DFT results

Crystal & Symmetry & Case & Theory & Remark & Result & experiment \\
\hline
ordered Sn$_{0.25}$Ge$_{0.75}$O$_{2}$ & P2 & uniaxial strain ε = -2% along [001] & rigid-ion Morse (force field) & - & energy relative to the unstrained structure 4.591 meV/atom; uniaxial stress σ (positive in tension) -7.414 GPa & - \\
CrNbS4 & Cmmm & +2% uniaxial strain along [001] & PET-OMat-S (machine-learned potential) & - & cell volume per atom 19 Å³/atom & - \\
Al$_{3}$B$_{4}$N$_{6}$P & Imm2 & (100)-plane biaxial strain: +3%, cell clamped out of plane & MACE-MPA-0 (machine-learned potential) & - & energy relative to the unstrained structure 26.05 meV/atom; half-trace of the in-plane stress tensor (compression negative) 15.33 GPa & - \\
GeSiN$_{2}$O & P2$_{1}$ & ε = +2% along [010], all other strain components zero & optB88-vdW & - & calculated band gap 3.6 eV & - \\
D022 NbGa$_{3}$ & - & - & PBEsol & - & lowest zone-center optical phonon frequency (negative if imaginary) 89.05 cm-1 & - \\
VWSi4 & Cmmm & - & PBEsol & - & N(E) within ~0.2 eV of E$_{F}$ 0.326 states/eV per atom & - \\
ordered In$_{0.4}$Ga$_{0.2}$Al$_{0.4}$P & Cm & - & MACE-MPA-0 (machine-learned potential) & without LO-TO splitting & ω$_{max}$(Γ) 415 cm-1 & - \\
Ge$_{2}$P$_{2}$Te & - & isolated sheet, in-plane ε$_{xx}$ = ε$_{yy}$ = +1.2% & LDA & - & workfunction 5.1 eV & - \\
ordered InAs$_{0.5}$P$_{0.5}$ & P$\bar{4}$m2 & - & LDA & - & lowest zone-center optical phonon frequency (negative if imaginary) 57.38 cm-1 & - \\
NaBiV$_{2}$O$_{7}$ & C2 & - & PET-OMAD-S (machine-learned potential) & without LO-TO splitting & ω$_{max}$(Γ) 899 cm-1 & - \\
Ba4PbSn5O15 & P4/mmm & +6.75% shear strain between [100] and [001] & LAK & doubtful & harmonic mean of the directional hole effective masses 1.104 mₑ & - \\
HfVMoSi$_{6}$ & P2 & - & MS2 & doubtful: it includes the strain energy of another functional's geometry & heat of formation -0.3 eV atom⁻¹ & - \\
ordered Sn$_{0.5}$Si$_{0.5}$O$_{2}$ & P2$_{1}$/c & -2.4% (001) biaxial strain & r2SCAN & - & cell volume per atom 9 Å³/atom & - \\
copper indium sulfide & P6$_{3}$/mmc & - & PBE & doubtful & harmonic mean of the directional hole effective masses 0.802 mₑ & CuInS2 (roquesite, I-42d): hole mass = 1.3 m_e (Hall effect) \\
In$_{2}$Ga$_{3}$AlSb$_{6}$ & Cm & - & SevenNet-l3i5 (machine-learned potential) & - & VRH shear modulus G 15.80 GPa; isotropic Young's modulus in the Voigt–Reuss–Hill (VRH) scheme 40.91 GPa; VRH Poisson's ratio 0.294; H$_{V}$ (empirical estimate) 2.386 GPa; longitudinal wave speed c$_{L}$ in a polycrystal 3.247 km/s; transverse elastic wave velocity in the polycrystal 1.752 km/s & - \\
CsTlF$_{3}$ & Fm$\bar{3}$m & (110)-plane biaxial strain: +1.6%, cell clamped out of plane & PBE & - & calculated band gap 2.3 eV & - \\